C11b Cr₂Al, Re substitutional on Cr, 1 in 18 / GGA-PBEsol / substitution energy: -0.2 eV
tetragonal Pd₅AuIn₄ (space group P4/mmm), Li substitutional on Au, 1 in 4 / GGA-PBEsol / substitution energy: -0.7 eV
perovskite YGaO₃ (space group Pnma), Ge substitutional on Ga, 1 in 8 / GGA-PBEsol / substitution energy: 2.5 eV
hexagonal WSi2 (space group P6222), Pt substituting for W, 1 in 9 / SevenNet-0 (machine-learned potential) / substitution energy: 0.5 eV
Mg2Au4AgZn (space group P4/mmm), Cu substituting for Mg (14-fold site), 1 in 8 / r²SCAN / substitution energy: 1.5 eV
Ti3Ta2NbRu6 (space group Fmm2), Hf substituting for Ti (site 3 of 3), 1 in 6 / GGA-PBEsol / substitution energy: 0.2 eV
tetragonal ordered CaIn₂.₅Ga₀.₅ (space group I4/mmm), Sn substitutional on In (next to 4 Ca, 2 Ga and 6 In), 1 in 20 / HSE / substitution energy: 0.0 eV
tetragonal LaRu₂In₂B (space group P4/mmm), Ga substitutional on B, 1 in 4 / r2SCAN+SOC / substitution energy: -0.1 eV
Zr5In (space group P-62m), Mo substituting for Zr (next to 2 In and 10 Zr), 1 in 30 / rev-vdW-DF2 (remark: doubtful: it includes the strain energy of another functional's geometry) / substitution energy: 0.9 eV
tetragonal RhPtGa₄ (space group P4/mmm), Zn substitutional on Ga, 1 in 16 / DFT-LDA (remark: doubtful: it includes the strain energy of another functional's geometry) / substitution energy: 0.4 eV
rhombohedral Sc₂AuAl₃ (space group R-3m), In substitutional on Au, 1 in 8 / PET-OMat-S (machine-learned potential) / substitution energy: 1.4 eV
frankdicksonite (barium fluoride), Cs substitutional on Ba, 1 in 8 / r2SCAN+D3(BJ) / substitution energy: 7.4 eV